At the r²SCAN+D4 level, BPH3F5 [P1] shows a calculated least direct gap of 7.56 eV.